Within HSE06, M'-type yttrium tantalate is found to have a mean distance from Y to its 8 nearest neighbours of 2.375 Å.